{"compound": "Ga5PAs3Sb", "space_group": "R3m", "method": "DFT-PBEsol", "remark": "without LO-TO splitting", "highest phonon wavenumber at q = 0 (without LO–TO splitting) [cm-1]": 344}
{"compound": "GaAlAsBi", "space_group": "I2_12_12_1", "method": "DFT-r2SCAN", "Voigt–Reuss–Hill shear modulus [GPa]": 34.48, "Young's modulus E in the Hill approximation [GPa]": 86.04, "Poisson's ratio (Voigt–Reuss–Hill average)": 0.248, "vL (polycrystal) [km/s]": 4.193, "aggregate shear-wave velocity VS [km/s]": 2.428}
{"compound": "LiFePO4", "space_group": "Pnma", "system": "-2% biaxial strain in the (001) plane", "method": "PET-OMat-S (machine-learned potential)", "remark": "not the ground state", "strain-induced change in total energy [meV/atom]": 5.241, "avg. in-plane stress (+ = tension) [GPa]": -3.987}
{"compound": "GeSb2Te4", "system": "2D form", "method": "rev-vdW-DF2", "E_form [eV per atom]": -0.1}